Computed values

lithium niobium sulfide (LiNbS$_2$) (No. 164)
functional: GGA-PBE
remark: doubtful: it includes the strain energy of another functional's geometry
energy relative to the P63/mmc order: 291.1 meV/atom

NaLiS2 (P-6m2)
functional: GGA-PBE
remark: doubtful: it includes the strain energy of another functional's geometry
energy relative to the P63/mmc order: 36.60 meV/atom